| compound | symmetry | case | functional | result |
|---|---|---|---|---|
| IrCuAl2 | Cmme | Al-site Fe (12-fold site), 1 out of 16 | GGA-PBE | DOS near E_F (about ±0.4 eV) 0.198 states/eV per atom; spin polarization near E_F -39.24 %; net spin magnetic moment per cell 3.835 μB; maximum local spin moment 2.811 μB |
| SnGeSe4 | P-3m1 | Ga substituting for Sn, 1 in 4 | rev-vdW-DF2 | DOS near E_F (about ±0.4 eV) 0.468 states/eV per atom |
| Hf3P2 | Pnma | Nb substituting for Hf (site 1 of 3), 1 in 24 | r²SCAN | DOS near E_F (about ±0.4 eV) 0.424 states/eV per atom |
| Sn2Si4C5Ge | Cm | Si-site B (site 1 of 4), 1 out of 12 | r2SCAN+SOC | DOS near E_F (about ±0.4 eV) 0.020 states/eV per atom |